First-principles data

When a nanosheet of PbMn$_2$I$_6$ (C2/m) (1 monolayer) is calculated with HSE12s, the largest atomic spin magnetic moment is 4.769 μB.

We ran PBEsol on a barium substitutional on magnesium (6-fold site) in Mg$_3$Nb$_6$O$_{11}$ (P-3m1) (site fraction 1/6) and found that its substitutional energy is 2.45 eV.

When a slab model of the (001) surface of LaBiO$_4$ (roughly 10 angstroms thick, using the ordered phase's crystallographic axes, outermost oxygen atoms replaced by sulfur) is calculated with PBEsol, the ionization potential (IP) is 5.88 eV.

When Cs$_2$AgBiI$_4$Br$_2$ (I4/mmm) is calculated with PBEsol, the formation enthalpy is -1.11 eV per atom.

We ran PBEsol on neutral antisite phosphorus on the bismuth sublattice in Y$_3$PBi$_2$ (P-3m1) (24-atom cell, chemical potentials of the pure elements) and found that its defect formation energy is -1.02 eV.

We ran HSE06 on Rb$_2$SnBr$_2$Cl$_4$ (I4/mmm) (remark: doubtful) and found that its directionally averaged hole effective mass (harmonic mean) is 1.444 m_0.

We ran r2SCAN on a tin substitutional on silicon in Nb$_4$SiC$_2$P (P-6m2) (site fraction 1/4) and found that its substitutional energy is 1.08 eV.

We ran HSE06 on Au substituting for Ge in MgGeP2 (I-42d) (1 in 8) (remark: doubtful: it includes the strain energy of another functional's geometry) and found that its substitutional energy is 3.15 eV.

When a lutetium substitutional on tin in Ni$_3$Sn (P6$_3$/mmc) (site fraction 1/6) is calculated with r2SCAN, the substitutional energy is -0.53 eV.

We ran r2SCAN+SOC on MgScRhPt (F-43m) (remark: doubtful) and found that its near-Fermi-level density of states (DOS, window half-width ≈ 0.4 eV) is 0.351 states/eV per atom.

We ran r2SCAN on a nitrogen substitutional on oxygen in Y$_2$BiO$_2$ (I4/mmm) (site fraction 1/10) and found that its a is 3.870 Å, its unit-cell edge length c is 13.80 Å, its mean dopant–neighbour distance over the 4 closest atoms is 2.175 Å and its per-atom volume change ΔV/V$_0$ is 2.366 %.

When a neutral N vacancy in MnFe2ZnN (P4/mmm) (30-atom cell) is calculated with r2SCAN, the avg. 1NN radial relaxation around the defect (+ outward, − inward) is -0.093 Å and the maximum host-atom displacement is 0.139 Å.

We ran PBEsol on the (100) surface plane of Cd$_5$S$_2$Se$_3$ (Imm2) (film 4.2 angstroms in thickness) and found that its calculated band gap E$_g$ is 1.95 eV.

When Co$_4$PdAl$_5$ (P4/mmm) is calculated with LDA+SOC, the near-Fermi-level density of states (DOS, window half-width ≈ 0.2 eV) is 0.384 states/eV per atom.

When Ba$_4$ScBi$_3$O$_{12}$ (Im-3m) is calculated with r2SCAN-L, the near-Fermi-level density of states (DOS, window half-width ≈ 0.4 eV) is 0.157 states/eV per atom.

When Zr$_6$GaBi$_2$ (P-62m) is calculated with rev-vdW-DF2, the near-Fermi-level density of states (DOS, window half-width ≈ 0.4 eV) is 0.501 states/eV per atom.

When a neutral Al vacancy in Al2B5N7 (Cm) (70-atom cell) is calculated with r2SCAN+rVV10, the avg. 1NN radial relaxation around the defect (+ outward, − inward) is 0.169 Å and the maximum host-atom displacement is 0.886 Å.

We ran r2SCAN+rVV10 on Ge$_2$SSe (P2$_1$/c) and found that its volume is 22.3 Å³/atom.

When the (010) surface of Ag3BrI2 (Imm2) (13.5 Å film) is calculated with MVS, the conduction band minimum below the vacuum level is 3.88 eV.

When Cr$_3$C$_2$ (trichromium dicarbide) (Cmcm) is calculated with r2SCAN+rVV10, the near-Fermi-level density of states (DOS, window half-width ≈ 0.4 eV) is 0.732 states/eV per atom.

When Al substituting for Ge in La4Ge2As (I-42d) (1 in 8) is calculated with PBEsol, the near-Fermi-level density of states (DOS, window half-width ≈ 0.4 eV) is 0.736 states/eV per atom.

When a tin substitutional on antimony in RaCa$_2$Sb$_2$ (P-3m1) (site fraction 1/12) is calculated with TASK, the total magnetic moment per cell is 1 μB and the largest atomic spin magnetic moment is 0.299 μB.

We ran HSEsol on Pb$_8$SeS$_5$Te$_2$ (Fmm2) (remark: doubtful: the cell's symmetry or starting geometry may have kept it from a lower structure) and found that its calculated band gap E$_g$ is 0.88 eV.

When neutral hydrogen in an interstitial position in CuFe$_2$S$_3$ (Pnma) (24-atom cell, chemical potentials of the pure elements) is calculated with PET-OMat-S (machine-learned potential), the defect formation energy is 0.21 eV.

We ran LDA on BaAu$_3$Ge (P4/nmm) (remark: doubtful: it includes the strain energy of another functional's geometry) and found that its formation enthalpy is -0.50 eV per atom.

When neutral antisite gallium on the palladium sublattice in BaPdGa$_6$ (P4/mmm) (32 atoms/cell) is calculated with r2SCAN, the near-Fermi-level density of states (DOS, window half-width ≈ 0.4 eV) is 0.265 states/eV per atom.

We ran HSE06 on TaWN$_2$ (Pc) and found that its calculated band gap E$_g$ is 0.00 eV.

When Ni$_7$As$_2$Te (I4/mmm) is calculated with LDA+SOC, the near-Fermi-level density of states (DOS, window half-width ≈ 0.4 eV) is 0.737 states/eV per atom.

When a carbon substitutional on arsenic in Sr$_2$CaNAs (Imma) (site fraction 1/6) is calculated with r2SCAN, the substitutional energy is 5.94 eV.

We ran PBEsol on La6ZnIn (I4/mmm) and found that its formation enthalpy is -0.18 eV per atom.

We ran EAM (force field) on TiFe$_2$Al$_5$ (I4/mmm) and found that its frequency of the lowest Γ-point optical mode (negative values denote imaginary frequencies) is 115.1 cm-1.

We ran BLYP on a neutral native selenium interstitial in NaCuMnSe$_2$ (Cm) (30 atoms/cell) and found that its total magnetic moment per cell is 0.000 μB and its largest atomic spin magnetic moment is 4.090 μB.